DFT results

At the hybrid DFT (HSE06) level, a (010)-oriented Ga2Al2AsSb3 surface in Cm, no. 8 (8.5 Å slab) shows a mean distance to the closest neighbouring atom of 2.548 Å, a film thickness (nucleus to nucleus) of 7.157 Å and a minimum interatomic distance of 2.430 Å. At the DFT (PBEsol) level, the (11-20) surface of MnFe2Ni in P3m1 (7.3 Å film) (remark: doubtful) shows a surface energy of 3.11 J/m2. According to DFT (PBEsol), a (100)-oriented LaPtGe3 surface in P2/m, no. 10 (17.0 Å slab) has a work function of 4.13 eV. According to DFT (PBEsol), a substitutional cerium impurity at the niobium site (CeNb) in NbO in Pm-3m, no. 221 (1-in-12 replacement) has an a-axis lattice constant of 4.237 Å, an average distance from the dopant site to its 4 nearest neighbors of 2.246 Å and a relative change in volume per atom of 3.294 %. According to DFT (r2SCAN), Hf4Ti2SiGe3 in Cm has an electronic density of states near the Fermi level (within about 0.4 eV) of 0.587 states/eV per atom and an enthalpy of mixing ΔH_mix from the C2/m end members Hf2TiSi2 and Hf2TiGe2 of -12.82 meV/atom. According to hybrid DFT (HSE06), a neutral Ca-on-Sr antisite in SrCaCuGe2Si in Fmmm (24-atom cell, from the pure elements) (remark: doubtful: it includes the strain energy of another functional's geometry) has a defect formation energy of 0.08 eV. According to DFT (r2SCAN), a (001)-oriented Ir8Al surface in I4/mmm, no. 139 (7.7 Å slab) has a work function of 5.43 eV. At the PBEsol+DMFT level, a (100)-oriented Co2Ge3O8 surface in C2/m, no. 12 (4.8 Å slab) shows a largest paramagnetic-state d-shell local moment at long times of 2.875 Bohr magnetons and a largest equal-time local magnetic moment of any d shell of 2.897 Bohr magnetons.